Compound	System	Method	Remark	Result
Ru(0001)-p(2×2)-O (θ = 1/4, hcp sites)	N atom (bonded to 2 C and Ta; one of 5 alike) of intact adsorbed Ta(NMe2)5, surface concentration Γ = 0.99 nm⁻²	r2SCAN ΔSCF on r2SCAN+rVV10 geometries	not checked against measurements; the hole is probably overscreened in this small cell	core-level N 1s binding-energy shift (relative to N bonded to 2 C and Ta in gaseous Ta(NMe2)5, a mean over 5 such atoms, after adding the adsorbate-free surface's work function) 0.16 eV; final-state (screening) part of the N 1s shift (relative to N bonded to 2 C and Ta in gaseous Ta(NMe2)5, a mean over 5 such atoms, after adding the adsorbate-free surface's work function) -1.64 eV
Hf0.5Zr0.5O2 (polar orthorhombic Pca2₁) doped with Er on 6.25% of the cation sublattice and charge-balanced by vacancies on 1.56% of O sites	coherent with the (111) plane of the polar phase at +2% biaxial strain, in its own most stable orientation, one SQS supercell (Hf15Zr15Er2O63)	r2SCAN	not checked against measurements	shortest pseudocubic lattice parameter 5.110 Å; second-longest pseudocubic lattice parameter 5.138 Å; longest pseudocubic lattice constant 5.318 Å
amorphous In-Ga-Zn oxide (In:Ga:Zn = 3:2:1)	In atom (bonded to 6 O; 3.71 Å from the defect) at interstitial H (charge -1; as H on metal; nearest metals Ga at 1.6 Å, Ga at 2.9 Å, In at 3.0 Å, Zn at 3.5 Å and Ga at 3.5 Å)	r2SCAN	not checked against measurements; a learned potential made the glass; usually not the lowest form at this charge; without the cell's charged background, about 0.2 eV higher per unit of positive charge; with the core hole its sign may differ	initial-state In 1s binding energy relative to the average for indium in the defect-free film 0.03 eV; initial-state In 1s core-level binding energy shift relative to the same atom in the defect-free structure 0.06 eV
wurtzite GaN	Re_Ga, charge +3, spin 1/2, about Cs symmetry, nucleus: N with 1 Re at 1.87 Å and 3 Ga at 2.05 to 2.11 Å, 1.87 Å from the atom with the most spin, mean of 2 alike	HSE06	-	¹⁴N HFC principal value A_ii (lowest in magnitude) -4.35 MHz; intermediate-magnitude principal value of the ¹⁴N hyperfine tensor 5.07 MHz; A(¹⁴N) principal value (largest in magnitude) -5.15 MHz; part of the ¹⁴N hyperfine constant a_iso due to core-electron spin polarization -1.61 MHz
single He atom inserted into amorphous Ti35Al15N50	in one cell, at the most stable site, with nearby atoms Al 2.43, Al 2.53, N 2.63, Ti 2.70, N 2.72, Al 2.73, N 2.75, Ti 3.40 Å away, without zero-point energy	r2SCAN	not checked against measurements; the glass itself settled at a site, which makes this unsure; a most stable site has a host atom moved to another place, and a lower one may have been missed; a learned potential made the glass	incorporation energy at the most stable site per atom, relative to He gas 0.42 eV
second transition structure in the aqueous cleavage of the germanium-germanium bond of Ge(GeH3)(OH)2-GeH3 (a cluster model of germanium) by HF2⁻	6 further explicit waters, etchant at 1 mol/L, associative path; at this point: Ge-Ge breaks	B3LYP-D4/C-PCM	-	d(Ge–Ge) for the bond to the leaving group 3.605 Å; imaginary frequency magnitude 37 1/cm
In-Zn-O in the amorphous phase (In:Zn at. ratio 1:3)	In atom (bonded to 5 O; 3.15 Å from the defect) at an O vacancy holding two H (charge +2; as one H on metal and a hydroxyl; the missing O was bonded to 4 Zn; nearest metals Zn at 1.9 Å, Zn at 1.9 Å, Zn at 2.1 Å, Zn at 3.2 Å and Zn at 3.4 Å)	HSE06 on r2SCAN geometries	such values missed their lab check, which had only other elements; a learned potential made the glass	¹¹⁵In nuclear quadrupole coupling constant (C_Q) -242 MHz
the reaction Pt(CH3)3(Cp)* → Pt(CH3)2(Cp)* + CH3* on Si-terminated PtSi(011) (axes b < a < c) precovered with 3.8 CH3 per nm²	1.58 nm² cell	RPBE//rev-vdW-DF2	the saddle is mainly another motion than the bond's breaking; it binds differently on the clean surface	transition-state energy relative to that on the clean surface, both referenced to the gas phase 0.46 eV